Task: estimate the transition-state theory on optB88-vdW//r²SCAN+rVV10 result for the reaction [C2H5O]* + MoCl5 → Cl* + [C2H5O]MoCl4 at a full inhibitor layer of ethanol (bound by EtOH + OH* → C2H5O* + H2O; 4.7 per nm²), less one molecule per cell, on non-crystalline Ta2O5 with 4.7 surface OH groups per square nanometer (1.27 nm² cell, gas at 10 Pa) (remark: not checked against measurements; from a constrained structure, not a true saddle; in the adsorbed product the ligand only bridges to the surface; one patch of a glass that a learned potential made; the slab has a lower form; the top may be a constrained point on the way into the layer; with estimated vibrations).
Answer: log10 of the backward rate constant (s⁻¹) at 400 °C 4.3

Q: What does transition-state theory on rev-vdW-DF2//r²SCAN+rVV10 give for the reaction Hf(NMe2)4 → HfC8H24N4(H)* (in which the surface's O-H bond parts, with what it took from the surface in brackets; Hf(NMe2)4 = tetrakis(dimethylamido)hafnium) at a full inhibitor layer of 1-hexyne (bound by BuCCH + OH* → C6H9* + H2O; 5.0 per nm²) on non-crystalline HfO2 with 6.7 surface OH groups per square nanometer (1.19 nm² cell, gas at 10 Pa) (remark: not checked against measurements; a higher saddle may lie on the way; a product has no bond to the surface, and might desorb; an unconfirmed saddle; one patch of a glass that a learned potential made; the inhibitors move aside, over an unknown barrier; the product can fall back, so it assumes a further step that takes 1 s; with estimated vibrations)?
A: The log10 of the net rate per site in s⁻¹ at 150 °C, ignoring competing reactions is -48.6, the log10 of the net rate per site in s⁻¹ at 250 °C, ignoring competing reactions is -43.3 and the log10 of the net rate per site in s⁻¹ at 350 °C, ignoring competing reactions is -39.7.

Task: estimate the r²SCAN+rVV10 result for the reaction Hf(NMe2)4 → C8H23HfN4* + H* (by C-H scission; Hf(NMe2)4 = tetrakis(dimethylamido)hafnium) at a full inhibitor layer of butanethiol (bound by BuSH → C4H9S* + ½ H2; 6.5 per nm²) on NiAl (110), bare (0.92 nm² cell) (remark: not checked against measurements; a surface atom is drawn up, over an unknown barrier; crowded by its periodic images; from a constrained structure, not a true saddle; the inhibitors move aside, over an unknown barrier).
Answer: energy barrier with respect to the adsorbed state 6.93 eV

Q: What does transition-state theory on r²SCAN+rVV10 give for the reaction C8H11O3Si* + H* → C8H12O3Si at a full inhibitor layer of trimethoxy(phenyl)silane (bound by SiPh(OMe)3 + H* → SiC8H11O2* + CH4O; 1.8 per nm²) on non-crystalline Al2O3 with 7.2 surface OH groups per square nanometer (1.11 nm² cell) (remark: this method missed its lab check on layers' densities and losses; one patch of a glass that a learned potential made; the slab has a lower form)?
A: The log10 of the net rate per site in s⁻¹ at 150 °C, ignoring competing reactions is -2.4, the log10 of the net rate per site in s⁻¹ at 250 °C, ignoring competing reactions is 2.0, the log10 of the net rate per site in s⁻¹ at 350 °C, ignoring competing reactions is 5.0 and the log10 of the net rate per site in s⁻¹ at 450 °C, ignoring competing reactions is 7.1.

Q: What does transition-state theory on optB88-vdW//r²SCAN+rVV10 give for the reaction Hf(MeCp)2Me2 → C14H19Hf* + H* (by C-H scission; Hf(MeCp)2Me2 = dimethylbis(methylcyclopentadienyl)hafnium) at a full inhibitor layer of acetylacetone (enol) (bound by Hacac → C5H7O2* + ½ H2; 2.7 per nm²), less one molecule per cell, on pristine W(110) (1.48 nm² cell, gas at 10 Pa) (remark: not checked against measurements; assumes that the H is carried off; with estimated vibrations)?
A: The log10 of the net rate per site in s⁻¹ at 150 °C, ignoring competing reactions is 3.5, the log10 of the net rate per site in s⁻¹ at 250 °C, ignoring competing reactions is 3.8 and the log10 of the net rate per site in s⁻¹ at 350 °C, ignoring competing reactions is 2.9.

Q: What does transition-state theory on optB88-vdW//r²SCAN+rVV10 give for MoOCl4 adsorbed on silicon (100) surface, 2×1 dimer reconstruction, with one hydrogen atom on each dimer atom (1.18 nm² cell) (remark: not checked against measurements; an electron probably moves on adsorption)?
A: The Arrhenius activation energy of molecular desorption at 250 °C is 0.81 eV, the decadic logarithm of the molecular desorption rate constant in s⁻¹ at 150 °C is 6.9, the decadic logarithm of the molecular desorption rate constant in s⁻¹ at 250 °C is 8.8, the decadic logarithm of the molecular desorption rate constant in s⁻¹ at 350 °C is 10.0 and the decadic logarithm of the molecular desorption rate constant in s⁻¹ at 450 °C is 10.9.

Q: What does transition-state theory on optB88-vdW//r²SCAN+rVV10 give for (cyclopentadienyl)indium adsorbed on a full inhibitor layer of aniline (bound by aniline → C6H6N* + ½ H2; 4.5 per nm²), less one molecule per cell, on bare TiN(100) (1.78 nm² cell, gas at 10 Pa) (remark: not checked against measurements; its electronic state is in doubt; with estimated vibrations)?
A: The log10 of the equilibrium site occupancy (fraction of sites) by the intact molecule at 250 °C, neglecting reactions is -6.8.

Q: What does rev-vdW-DF2//r²SCAN+rVV10 give for MoCl5 adsorbed on a full inhibitor layer of ethanol (bound by EtOH + OH* → C2H5O* + H2O; 3.4 per nm²) on a-WO3 with 4.1 OH/nm² (W native oxide model) (1.46 nm² cell) (remark: not checked against measurements; one patch of a glass that a learned potential made)?
A: The molecular ΔE_ads (negative for binding) is -0.86 eV.

Q: What does rev-vdW-DF2//r²SCAN+rVV10 give for the reaction [C4H9S]* + Ta(NtBu)(NMe2)3 → NMe2* + [C4H9S]Ta(NtBu)(NMe2)2* (Ta(NtBu)(NMe2)3 = (tert-butylimido)tris(dimethylamido)tantalum) at a full inhibitor layer of butanethiol (bound by BuSH → C4H9S* + ½ H2; 6.1 per nm²), less one molecule per cell, on pristine Cu(111) (1.48 nm² cell) (remark: not checked against measurements; a higher saddle may lie on the way; a surface atom is drawn up, over an unknown barrier; an inhibitor lifts off the surface, over an unknown barrier; an unconfirmed saddle; includes a rearrangement of the surface; the top may be a constrained point on the way into the layer)?
A: The apparent activation energy relative to the separated reactants is 1.76 eV and the energy barrier with respect to the adsorbed state is 2.35 eV.

Task: estimate the transition-state theory on rev-vdW-DF2//r²SCAN+rVV10 result for MoO2Cl2 adsorbed on a full inhibitor layer of aniline (bound by aniline → C6H6N* + ½ H2; 4.0 per nm²), less one molecule per cell, on ruthenium (0001) surface with an ordered (2×2) oxygen adlayer in hcp hollows at 1/4 monolayer coverage (1.76 nm² cell, gas at 10 Pa) (remark: not checked against measurements; with estimated vibrations).
Answer: log10 of the equilibrium site occupancy (fraction of sites) by the intact molecule at 400 °C, neglecting reactions -1.9

Q: What does r²SCAN+rVV10 give for the reaction [C2H5S]* + Mo(CO)6 → [C2H5S]Mo(CO)5* + CO at a full inhibitor layer of diethyl sulfide (bound by Et2S → C2H5S* + C2H5*; 2.6 per nm²) on pristine Mo(110) (1.54 nm² cell) (remark: not checked against measurements)?
A: The reaction energy from the separated reactants to the adsorbed products is 0.02 eV and the reaction energy between isolated reactants and isolated products is 1.02 eV.

Task: estimate the transition-state theory on HSE06-D3(BJ)//r²SCAN+rVV10 result for the reaction N-H* + Ru(EtCp)2 → N-Ru(EtCp)* + EtCpH (Ru(EtCp)2 = bis(ethylcyclopentadienyl)ruthenium) at a full inhibitor layer of phenol (bound by phenol → C6H5O* + H*; 1.7 per nm²) on amorphous Si3N4 surface with 4.3 NH2 nm⁻² and 4.3 NH nm⁻² (1.16 nm² cell, gas at 10 Pa) (remark: not checked against measurements; its edge-sharing tetrahedra may be unusually reactive; one patch of a glass that a learned potential made; the slab has a lower form; with estimated vibrations).
Answer: log10 of the net rate per site in s⁻¹ at 150 °C, ignoring competing reactions -22.2, log10 of the net rate per site in s⁻¹ at 250 °C, ignoring competing reactions -18.2 and log10 of the net rate per site in s⁻¹ at 350 °C, ignoring competing reactions -15.5

Task: estimate the transition-state theory on rev-vdW-DF2//r²SCAN+rVV10 result for the reaction O-H* + Ru(EtCp)2 → O-Ru(EtCp)* + EtCpH (Ru(EtCp)2 = bis(ethylcyclopentadienyl)ruthenium) at a full inhibitor layer of (3-aminopropyl)triethoxysilane (bound by APTES + H* → SiC7H18NO2* + C2H6O; 0.7 per nm²) on methylated amorphous SiO2 (a model of SiOCH), with 2.8 Si-CH3 and 1.4 OH per nm² (1.45 nm² cell, gas at 10 Pa) (remark: not checked against measurements; one patch of a glass that a learned potential made; the slab may have a lower form; with estimated vibrations).
Answer: log10 of the net rate per site in s⁻¹ at 150 °C, ignoring competing reactions -26.5, log10 of the net rate per site in s⁻¹ at 250 °C, ignoring competing reactions -20.7 and log10 of the net rate per site in s⁻¹ at 350 °C, ignoring competing reactions -17.0

Q: What does transition-state theory on optB88-vdW//r²SCAN+rVV10 give for dichlorobis(cyclopentadienyl)hafnium adsorbed on pristine Co(0001) (0.84 nm² cell, gas at 10 Pa) (remark: not checked against measurements; crowded by its periodic images; the adsorbed molecule has a nearly broken bond)?
A: The log10 of the equilibrium site occupancy (fraction of sites) by the intact molecule at 250 °C, neglecting reactions is 0.0.

Task: estimate the rev-vdW-DF2//r²SCAN+rVV10 result for the reaction Si-H* + MoF6 → Si-MoF5* + HF on 4H-SiC(0001), with one H on each top Si atom (0.98 nm² cell) (remark: r2SCAN+rVV10 missed its lab check on barriers; an electron probably moves on adsorption; its electronic state is in doubt; on the hexagonally stacked one of this polytype's two terraces).
Answer: energy barrier with respect to the adsorbed state 2.48 eV

Q: What does ωB97M-V//r²SCAN+rVV10 give for the reaction Ru(tmm)(CO)3 → RuC7H6O3* (in which the surface's O-H bond parts; Ru(tmm)(CO)3 = tricarbonyl(trimethylenemethane)ruthenium) at a full inhibitor layer of aniline (bound by aniline + OH* → C6H6N* + H2O; 3.3 per nm²) on hydroxylated hexagonal La2O3(0001), with 10.0 OH per nm² (1.20 nm² cell) (remark: not checked against measurements; includes a rearrangement of the surface; other bonds change too; the inhibitors move aside, over an unknown barrier; the slab has a lower form; the surface has many forms, and lower ones may exist)?
A: The reaction energy from the separated reactants to the adsorbed products is -0.52 eV.

Q: What does rev-vdW-DF2//r²SCAN+rVV10 give for the reaction O-H* + MoO2Cl2 → O-MoOCl2(OH)* on GaN(0001) fully covered by OH and H2O in a 3:1 ratio, one per top Ga site (1.05 nm² cell) (remark: r2SCAN+rVV10 missed its lab check on barriers; includes a rearrangement of the surface; other bonds change too; the polar slab has an unscreened field; the slab has a lower form)?
A: The energy barrier with respect to the adsorbed state is 0.67 eV.

Q: What does r²SCAN+rVV10 give for the reaction HfCl4 → HfCl3* + Cl* at a full inhibitor layer of butanethiol (bound by BuSH → C4H9S* + ½ H2; 7.0 per nm²) on pristine Rh(111) (0.99 nm² cell) (remark: not checked against measurements; a surface atom is drawn up, over an unknown barrier; r2SCAN+rVV10's magnetism here may be an artefact; the top may be a constrained point on the way into the layer)?
A: The apparent activation energy relative to the separated reactants is 5.31 eV and the ΔE‡ shift of the TS level by the inhibitor (inhibited − uninhibited, best site on each) is 7.78 eV.

Q: What does transition-state theory on rev-vdW-DF2//r²SCAN+rVV10 give for the reaction [C6H5N]H* + Hf(NMe2)4 → [C6H5N]Hf(NMe2)3* + HNMe2 (Hf(NMe2)4 = tetrakis(dimethylamido)hafnium) at a full inhibitor layer of aniline (bound by aniline + OH* → C6H6N* + H2O; 4.9 per nm²) on hydroxylated wurtzite ZnO(0001), with 5.6 bridging OH per nm² (1.44 nm² cell, gas at 10 Pa) (remark: not checked against measurements; from a constrained structure, not a true saddle; the final products' energy is unknown; the polar slab has an unscreened field; with estimated vibrations)?
A: The log10 of the net rate per site in s⁻¹ at 150 °C, ignoring competing reactions is -92.9, the log10 of the net rate per site in s⁻¹ at 250 °C, ignoring competing reactions is -76.6 and the log10 of the net rate per site in s⁻¹ at 350 °C, ignoring competing reactions is -65.5.

Q: What does transition-state theory on optB88-vdW//r²SCAN+rVV10 give for the reaction Ge-H* + MoCl5 → Ge-MoCl4* + HCl on 2×1 reconstruction of the Si0.5Ge0.5 (100) surface terminated with one hydrogen per dimerized atom (1.22 nm² cell, gas at 10 Pa) (remark: r2SCAN+rVV10 missed its lab check on sticking probabilities; one random arrangement of the alloy)?
A: The Arrhenius parameter Ea for the rate constant from the adsorbed state at 250 °C is 0.56 eV, the log10 of the surface reaction rate constant relative to the adsorbed state, k in s⁻¹, T = 250 °C is 7.0, the log10 of the backward rate constant (s⁻¹) at 250 °C is 8.8 and the log10 of the reaction probability at 250 °C is -1.1.

Task: estimate the transition-state theory on optB88-vdW//r²SCAN+rVV10 result for the reaction O-H* + MoO2Br2 → O-MoOBr2(OH)* on disordered RuO2 layer on Ru(0001), with 3.8 OH per nm² (a model of ruthenium's native oxide) (1.57 nm² cell, gas at 10 Pa) (remark: r2SCAN+rVV10 missed its lab check on sticking probabilities; a structure isn't fully relaxed; includes a change of the surface's moments; its electronic state is in doubt; one patch of a glass that a learned potential made; other bonds change too; the adsorbed molecule has a nearly broken bond; the product can fall back, so it assumes a further step that takes 1 s; with estimated vibrations).
Answer: log10 of the net rate per site in s⁻¹ at 150 °C, ignoring competing reactions -9.5, log10 of the net rate per site in s⁻¹ at 250 °C, ignoring competing reactions -7.6, log10 of the net rate per site in s⁻¹ at 350 °C, ignoring competing reactions -6.4 and log10 of the net rate per site in s⁻¹ at 450 °C, ignoring competing reactions -7.0

Task: estimate the rev-vdW-DF2//r²SCAN+rVV10 result for the reaction [C6H5N]H* + Hf(NMe2)4 → [C6H5N]Hf(NMe2)3* + HNMe2 (Hf(NMe2)4 = tetrakis(dimethylamido)hafnium) at a full inhibitor layer of aniline (bound by aniline → C6H6N* + ½ H2; 3.4 per nm²) on W-terminated WC(0001), bare (0.88 nm² cell) (remark: not checked against measurements; crowded by its periodic images; the layer has a lower form).
Answer: energy barrier with respect to the adsorbed state 0.39 eV

Q: What does r²SCAN+rVV10 give for MoO2Cl2 adsorbed on a full inhibitor layer of aniline (bound by aniline → aniline*; 1.3 per nm²), less one molecule per cell, on bare Ir(111) (1.59 nm² cell) (remark: a better pose may have been missed)?
A: The closest approach of the molecule's O to any surface Ir atom is 2.06 Å, the closest approach of the molecule's Cl to any surface Ir atom is 2.40 Å, the closest approach of the molecule's Mo to any surface Ir atom is 2.45 Å, the height of the precursor's Mo relative to the undisturbed layer's topmost non-H atom is 0.1 Å and the Bader net charge of the adsorbate is -0.62 e.

Q: What does transition-state theory on HSE06-D3(BJ)//r²SCAN+rVV10 give for the reaction O-H* + Ru(EtCp)(dmpd) → O-Ru(EtCp)* + Hdmpd (Ru(EtCp)(dmpd) = (2,4-dimethylpentadienyl)(ethylcyclopentadienyl)ruthenium) on amorphous MoO3 with 4.1 OH per nm² (a model of molybdenum's native oxide) (1.46 nm² cell, gas at 10 Pa) (remark: r2SCAN+rVV10 missed its lab check on sticking probabilities; an upper limit; from a constrained structure, not a true saddle; one patch of a glass that a learned potential made; with estimated vibrations)?
A: The log10 of the reaction probability at 250 °C is -6.0.